DFT results

crystal, space group, system, theory, substitutional energy [eV]
CSiO4, P21, "Ga substituting for C, 1 in 4", PBEsol, -1.12